First-principles data

[r²SCAN] orthorhombic Ce3Pb5Sn2 (Cmmm): average Ce Bader charge = 1.33 e, average Pb Bader charge = -0.45 e, average Sn Bader charge = -0.86 e
[r2SCAN + SOC] BiZn2O2(PO4) (Pnma): valence-band spin splitting = 0.00 meV, valence-band spin-splitting coefficient α = 0.00 eV Å, CB spin splitting = 0.00 meV, coefficient α of the linear-in-k spin splitting in the conduction band = 0.00 eV Å